cubic yttrium carbide (YC) (Fm-3m) by PBEsol => E<sub>f</sub> -0.01 eV per atom
triclinic C<sub>30</sub>H<sub>12</sub>S<sub>4</sub> (P-1) by HSE06+D3(BJ) (remark: doubtful: it includes the strain energy of another functional's geometry) => E<sub>f</sub> 0.08 eV per atom
tetragonal Ti-Ni-Li compound Ti<sub>2</sub>NiLi<sub>5</sub> (I4/mmm) by r2SCAN-L (remark: doubtful: it includes the strain energy of another functional's geometry) => E<sub>f</sub> 0.25 eV per atom
tetragonal Ti-Ni-Zn compound Ti<sub>3</sub>Ni<sub>2</sub>Zn (P4/mmm) by PBEsol => E<sub>f</sub> -0.30 eV per atom
tetragonal Ti-Fe-In-Ga compound Ti<sub>8</sub>Fe<sub>2</sub>InGa<sub>5</sub> (I4/mmm) by PET-OMat-S (machine-learned potential) => E<sub>f</sub> -0.37 eV per atom
Hf2Cu6C (Fm-3m) by HSE06 (remark: doubtful: it includes the strain energy of another functional's geometry) => E<sub>f</sub> 0.41 eV per atom
KZn4P3 (R-3m) by MACE-MPA-0 (machine-learned potential) => E<sub>f</sub> -0.31 eV per atom
Rb2Au6SnSi (R3m) by LAK (remark: doubtful: it includes the strain energy of another functional's geometry) => E<sub>f</sub> -0.39 eV per atom